First-principles data

Sn2SeS [Pmc21]; r²SCAN+rVV10; net magnetization 0.00 μB per atom
Pt4SbTe7 [P3m1]; optB86b-vdW; net magnetization 0.00 μB per atom
CsGdZnTe3 [Cmcm]; DFT-r2SCAN; formation energy per atom -1.31 eV per atom
KBeAs [P213]; r²SCAN+rVV10; mass per unit volume 3.14 g/cc; energy relative to the most stable decomposition products 187 meV/atom; cohesive energy of the solid 2.99 eV per atom